First-principles data

We ran PBEsol+D3 on a rock-salt NdP(001) slab (5.8 Å slab) (remark: doubtful: the run may have ended in a false, metastable or unconverged electronic or spin state) and found that its magnetic moment is 1.63 μB per atom.
We ran DFT-HSE06 on a ZrNiAl-type AlPdGd(10-10) slab (18.5 Å slab) and found that its magnetic moment is 2.48 μB per atom.